Simulation summary

* tetragonal niobium monophosphide (space group I4$_{1}$md, #109), at 600 K: DFT-r2SCAN 50% thermal conductivity accumulation frequency 108 cm^-1, 90% thermal conductivity accumulation frequency 202 cm^-1